DFT results

r2SCAN meta-GGA predicts that Sn3In4O12 (P1, triclinic) has an elastic constant (C11) of 271 GPa, an elastic constant (C12) of 153 GPa, an elastic constant (C13) of 149 GPa, an elastic constant (C22) of 259 GPa, an elastic constant (C23) of 126 GPa and an elastic constant (C33) of 251 GPa.